First-principles data

r2SCAN run on Zr15Ni16Sn14Sb2 (space group Fmm2) finished: formation energy per atom = -0.69 eV per atom
r²SCAN+rVV10 run on Li2Mg3Ti5O3N5F2 (space group P4/mmm) finished: formation energy per atom = -2.52 eV per atom
r2SCAN run on La6PdGa2 (space group P-62m) finished: formation energy per atom = -0.50 eV per atom
r2SCAN run on PrSmAl2O6 (space group R32) finished: formation energy per atom = -3.58 eV per atom
r2SCAN run on Li2Ti4O9 (space group P-3c1) finished: formation energy per atom = -3.11 eV per atom
r2SCAN run on BaLa7Zr6N14 (space group R-3) finished: formation energy per atom = -1.60 eV per atom
r²SCAN+U run on Na2NiSnO4 (space group P2/c) finished: formation energy per atom = -1.81 eV per atom
r²SCANh run on Sr16PbSn7O32 (space group P2/m) finished: formation energy per atom = -2.58 eV per atom
r²SCAN+rVV10 run on Ra(NO3)2 (space group Pnma) finished: formation energy per atom = -1.18 eV per atom
r²SCANh run on Mg2Ni2Ta2O9 (space group P-3c1) finished: formation energy per atom = -2.68 eV per atom
r2SCAN run on La3RhC4 (space group C2/m) finished: formation energy per atom = -0.41 eV per atom
r2SCAN run on Mn3Si (space group I4mm) finished: formation energy per atom = -0.22 eV per atom; vs experimental value: Mn3Si (Fm-3m): formation enthalpy = -114 kJ/mol (298 K)
r2SCAN run on Hf (space group Imm2) finished: formation energy per atom = 0.12 eV per atom
r2SCAN run on Fe2AlGe (space group Fm-3m) finished: formation energy per atom = 0.03 eV per atom
r²SCAN+rVV10 run on Na2Th2Ir5Si5 (space group P4/nmm) finished: formation energy per atom = -0.93 eV per atom
r²SCANh run on La8Ta7SiO31F (space group P1) finished: formation energy per atom = -3.53 eV per atom